Calculated properties

BaPo(110) (space group Fm-3m, No. 225), 5.0-Å-thick slab by HSE → electron affinity 2.07 eV
Tl2MnCl2Br4(101) (space group I4/mmm, No. 139), 11.4-Å-thick slab by r²SCAN → electron affinity 6.04 eV